According to r2SCAN molecular dynamics, one impact of a neutral 25 eV Ar atom on siloxane-terminated bare α-quartz SiO₂(0001) (incident along the normal, aimed at a point 0.1 Å from the highest Si atom, on a line that passes 1.57 Å from O at the top and 1.51 Å from O 0.1 Å below the top, slab at 0 K, depths below the host's highest atom, negative above it) (remark: one trajectory, not a mean) has a ΔE_pot at 57.5 fs of 11.40 eV, a ΔE_pot at 74 fs of 10.34 eV, a ΔE_pot at 115.4 fs of 12.03 eV and a ΔE_pot at 530.5 fs of 3.00 eV.
At the r2SCAN molecular dynamics level, the recoil ejection of TiO from the surface of initially bare TiN(100), then modified (added O: 8.4 per nm²) (kick along the outward normal to the group TiO as a whole with ligands that it shared with its neighbours, which has 5 Ti-N and 1 O-Ti bonds to the surface and whose Ti lies 1.80 Å below the highest atom, 0.71 nm² cell at 0 K, one trajectory after a recoil of 13.85 eV) shows a ΔE_pot at 83.65 fs of 8.62 eV, a ΔE_pot at 104.53 fs of 9.40 eV, a ΔE_pot at 124.18 fs of 9.47 eV, a ΔE_pot at 152.25 fs of 9.98 eV and a ΔE_pot at 183.1 fs of 9.47 eV.
At the r2SCAN molecular dynamics level, one impact of a neutral 50 eV Ar atom on bare Mo(110) (incident at 55° from the normal, on a line that passes 1.26 Å from Mo at the top and 1.00 Å from Mo at the top, slab at 0 K, depths below the host's highest atom, negative above it) (remark: one trajectory, not a mean) shows a ΔE_pot at 26 fs of 2.17 eV, a ΔE_pot at 30.4 fs of 6.84 eV, a ΔE_pot at 40.1 fs of 9.00 eV, a ΔE_pot at 45.5 fs of 18.90 eV, a ΔE_pot at 51.7 fs of 6.34 eV and a ΔE_pot at 68.1 fs of 10.30 eV.
According to r2SCAN molecular dynamics, one impact of a neutral 25 eV Ar atom on Si₀.₅Ge₀.₅(100)-(2×1):Cl surface with one Cl bonded to each dimer atom (incident along the normal, aimed at a point 0.1 Å from the highest Si atom, on a line that passes 0.64 Å from Cl 1.9 Å above the top and 0.10 Å from Si at the top, slab at 0 K, depths below the host's highest atom, negative above it) (remark: one trajectory, not a mean) has a ΔE_pot at 1.2 fs of -0.01 eV, a ΔE_pot at 7.1 fs of 0.07 eV, a ΔE_pot at 13 fs of 1.00 eV, a ΔE_pot at 19.3 fs of 6.22 eV, a ΔE_pot at 25.6 fs of 11.57 eV and a ΔE_pot at 29.6 fs of 8.63 eV.
At the r2SCAN molecular dynamics level, the recoil ejection of InF from the surface of amorphous InGaZnO₄ loaded with 7.7 nm⁻² HF, starting from the bare surface (kick along the outward normal to the group InF as a whole, which has 3 In-O and 2 In-F bonds to the surface and whose In lies 1.80 Å below the highest atom, 1.16 nm² cell at 0 K, one trajectory after a recoil of 8.361 eV) (remark: may be off, as the trajectory didn't conserve energy well; a learned potential made the glass) shows a ΔE_pot at 238.3 fs of 6.45 eV, a ΔE_pot at 301.3 fs of 6.68 eV and a ΔE_pot at 395.8 fs of 6.42 eV.
According to r2SCAN molecular dynamics, one impact of a neutral 25 eV Xe atom on clean Si(100) surface with the p(2×2) buckled-dimer reconstruction (incident along the normal, aimed at a point 0.1 Å from the highest Si atom, on a line that passes 0.10 Å from Si at the top and 1.82 Å from Si 1.4 Å below the top, slab at 0 K, depths below the host's highest atom, negative above it) (remark: one trajectory, not a mean) has a ΔE_pot at 59.4 fs of 3.56 eV, a ΔE_pot at 75.9 fs of 7.64 eV, a ΔE_pot at 153.5 fs of 17.08 eV, a ΔE_pot at 278.4 fs of 15.39 eV, a ΔE_pot at 422.4 fs of 12.00 eV and a ΔE_pot at 509.4 fs of 10.35 eV.
At the r2SCAN molecular dynamics level, the recoil ejection of Cl from the surface of bare buckled-dimer Ge(100)-p(2×2) + Cl (4.7 nm⁻²) (kick along the outward normal to the Cl atom, which has 1 Cl-Ge bond to the surface and is outermost, 1.28 nm² cell at 0 K, one trajectory after a recoil of 4.054 eV) shows a ΔE_pot at 13.15 fs of 1.01 eV, a ΔE_pot at 25.11 fs of 1.89 eV, a ΔE_pot at 43.21 fs of 2.68 eV, a ΔE_pot at 67.1 fs of 3.16 eV and a ΔE_pot at 93.89 fs of 3.40 eV.
According to r2SCAN molecular dynamics, one impact of a neutral 5 eV O atom on NH₂- and NH-terminated a-Si₃N₄ (rearranged structure) (incident along the normal, on a line that passes 1.12 Å from N 4.2 Å below the top and 0.41 Å from Si 5.2 Å below the top, slab at 0 K, depths below the host's highest atom, negative above it) (remark: the total energy wasn't well conserved; one trajectory, not a mean; a learned potential made the glass) has a ΔE_pot at 48.8 fs of -0.96 eV, a ΔE_pot at 56.3 fs of -0.54 eV, a ΔE_pot at 63.2 fs of 0.89 eV, a ΔE_pot at 67.4 fs of 0.75 eV, a ΔE_pot at 121.4 fs of 1.93 eV and a ΔE_pot at 193.4 fs of 0.76 eV.
According to r2SCAN molecular dynamics, the recoil ejection of Zn from the surface of ZnO(101̄0) (wurtzite), bare then modified, O ⟶ 2 F at 0.7 nm⁻² (kick along the outward normal to the Zn atom, which has 2 Zn-O and 2 Zn-F bonds to the surface and lies 1.36 Å below the highest atom, 1.34 nm² cell at 0 K, one trajectory after a recoil of 9.324 eV) has a ΔE_pot at 10.09 fs of 1.38 eV, a ΔE_pot at 22.37 fs of 2.43 eV, a ΔE_pot at 37.25 fs of 4.78 eV, a ΔE_pot at 54.99 fs of 6.29 eV, a ΔE_pot at 72.99 fs of 6.48 eV and a ΔE_pot at 96.99 fs of 6.65 eV.
According to r2SCAN molecular dynamics, the recoil ejection of As from the surface of pristine GaAs(110) (kick 50° from the outward normal at a random open azimuth to the As atom, which has 3 As-Ga bonds to the surface and is outermost, 1.35 nm² cell at 0 K, one trajectory after a recoil of 10.06 eV) has a ΔE_pot at 15.84 fs of 1.72 eV, a ΔE_pot at 32.37 fs of 3.23 eV, a ΔE_pot at 48.48 fs of 4.27 eV, a ΔE_pot at 65.7 fs of 4.72 eV, a ΔE_pot at 86.68 fs of 4.96 eV and a ΔE_pot at 112.17 fs of 5.19 eV.
At the r2SCAN molecular dynamics level, the recoil ejection of HfF from the surface of initially bare amorphous HfO2, then modified (O replaced by 2 F: 2.5 per nm²) (kick along the outward normal to the group HfF as a whole, which has 2 Hf-O and 2 Hf-F bonds to the surface and whose Hf lies 1.83 Å below the highest atom, 1.19 nm² cell at 0 K, one trajectory after a recoil of 17.18 eV) (remark: a learned potential made the glass) shows a ΔE_pot at 14.13 fs of 1.88 eV, a ΔE_pot at 28.4 fs of 4.88 eV, a ΔE_pot at 44.56 fs of 7.12 eV, a ΔE_pot at 66.74 fs of 7.84 eV, a ΔE_pot at 92.2 fs of 9.59 eV and a ΔE_pot at 120.94 fs of 10.25 eV.
According to r2SCAN molecular dynamics, one impact of a neutral 25 eV Xe atom on GaN (0001) bearing three Cl atoms for each four Ga atoms of the top layer (incident along the normal, on a line that passes 1.42 Å from Cl 1.8 Å above the top and 0.16 Å from Ga 0.1 Å below the top, slab at 0 K, depths below the host's highest atom, negative above it) (remark: one trajectory, not a mean) has a ΔE_pot at 482.7 fs of 7.66 eV.
At the r2SCAN molecular dynamics level, the recoil ejection of W from the surface of clean W(110) surface after addition of 7.1 Cl/nm² (kick along the outward normal to the W atom, which has 10 W-W and 2 W-Cl bonds to the surface and lies 1.93 Å below the highest atom, 0.85 nm² cell at 0 K, one trajectory after a recoil of 13.18 eV) shows a ΔE_pot at 15.07 fs of 1.32 eV, a ΔE_pot at 31.36 fs of 3.64 eV, a ΔE_pot at 47.26 fs of 4.48 eV, a ΔE_pot at 69.23 fs of 6.77 eV, a ΔE_pot at 95 fs of 9.21 eV and a ΔE_pot at 121.79 fs of 10.25 eV.
According to r2SCAN molecular dynamics, the recoil ejection of N from the surface of bare θ-TaN(0001), ending in Ta (kick along the outward normal to the N atom, which has 6 N-Ta bonds to the surface and lies 1.47 Å below the highest atom, 0.89 nm² cell at 0 K, one trajectory after a recoil of 11.13 eV) has a ΔE_pot at 38.28 fs of 6.71 eV, a ΔE_pot at 45.78 fs of 8.28 eV, a ΔE_pot at 57.66 fs of 9.31 eV, a ΔE_pot at 72.64 fs of 9.94 eV and a ΔE_pot at 86.63 fs of 10.17 eV.
According to r2SCAN molecular dynamics, the recoil ejection of AlCl3 from the surface of reconstructed amorphous Al₂O₃ with OH, plus 5.4 HCl per nm² (kick along the outward normal to the group AlCl3 as a whole, which has 1 Al-O bond to the surface and whose Al lies 1.57 Å below the highest atom, 1.11 nm² cell at 0 K, one trajectory after a recoil of 5.273 eV) (remark: may be off, as the trajectory didn't conserve energy well; a learned potential made the glass) has a ΔE_pot at 19.3 fs of 0.81 eV, a ΔE_pot at 41.8 fs of 1.96 eV, a ΔE_pot at 73.3 fs of 3.44 eV, a ΔE_pot at 158.8 fs of 3.16 eV, a ΔE_pot at 337.3 fs of 4.08 eV and a ΔE_pot at 464.8 fs of 3.81 eV.
At the r2SCAN molecular dynamics level, one impact of a neutral 50 eV Ar atom on single layer of WSe₂ (incident along the normal, aimed at a point 0.1 Å from the middle of the widest gap between the top atoms, on a line that passes 1.81 Å from Se at the top and 1.94 Å from Se at the top, slab at 0 K, depths below the host's highest atom, negative above it) (remark: one trajectory, not a mean) shows a ΔE_pot at 135.6 fs of 16.41 eV and a ΔE_pot at 474.7 fs of 11.09 eV.
According to r2SCAN molecular dynamics, the recoil ejection of MoO from the surface of monolayer of MoS2, then modified (S replaced by 2 O: 8.6 per nm²) (kick along the outward normal to the group MoO as a whole with ligands that it shared with its neighbours, which has 3 Mo-S, 3 Mo-O and 1 O-Mo bonds to the surface and whose Mo lies 3.35 Å below the highest atom, 1.40 nm² cell at 0 K, one trajectory after a recoil of 11.96 eV) has a ΔE_pot at 125.77 fs of 8.32 eV, a ΔE_pot at 167.59 fs of 8.81 eV and a ΔE_pot at 221.59 fs of 8.95 eV.
At the r2SCAN molecular dynamics level, the recoil ejection of Cl from the surface of initially bare Cu(110), then modified (added Cl: 11.2 per nm²) (kick along the outward normal to the Cl atom, which has 2 Cl-Cu bonds to the surface and is outermost, 0.72 nm² cell at 0 K, one trajectory after a recoil of 4.817 eV) shows a ΔE_pot at 10.17 fs of 0.48 eV, a ΔE_pot at 21.81 fs of 1.33 eV, a ΔE_pot at 34.98 fs of 2.01 eV, a ΔE_pot at 49.89 fs of 2.46 eV, a ΔE_pot at 66.52 fs of 2.77 eV and a ΔE_pot at 84.66 fs of 3.00 eV.
At the r2SCAN molecular dynamics level, the recoil ejection of Mg from the surface of bare MgO(100) (kick 50° from the outward normal at a random open azimuth to the Mg atom, which has 5 Mg-O bonds to the surface and lies 0.04 Å below the highest atom, 1.41 nm² cell at 0 K, one trajectory after a recoil of 18.21 eV) shows a ΔE_pot at 6.9 fs of 2.73 eV, a ΔE_pot at 13.82 fs of 5.31 eV, a ΔE_pot at 20.59 fs of 6.77 eV, a ΔE_pot at 28.21 fs of 8.64 eV, a ΔE_pot at 36.98 fs of 10.58 eV and a ΔE_pot at 47.12 fs of 11.98 eV.
According to r2SCAN molecular dynamics, the recoil ejection of TiCl from the surface of chlorinated rutile TiO2(110), with 2.6 terminal Cl and 2.6 bridging Cl per nm² (kick along the outward normal to the group TiCl as a whole, which has 5 Ti-O bonds to the surface and whose Ti lies 2.21 Å below the highest atom, 1.15 nm² cell at 0 K, one trajectory after a recoil of 23.34 eV) has a ΔE_pot at 71.56 fs of 17.15 eV, a ΔE_pot at 88.51 fs of 17.04 eV, a ΔE_pot at 110.74 fs of 17.26 eV, a ΔE_pot at 132.77 fs of 17.01 eV and a ΔE_pot at 159.53 fs of 17.92 eV.
At the r2SCAN molecular dynamics level, one impact of a neutral 25 eV Ar atom on clean (0001)-oriented ruthenium surface (incident along the normal, on a line that passes 1.49 Å from Ru at the top and 1.54 Å from Ru at the top, slab at 0 K, depths below the host's highest atom, negative above it) (remark: one trajectory, not a mean) shows a ΔE_pot at 204.6 fs of 4.66 eV and a ΔE_pot at 330.4 fs of 9.78 eV.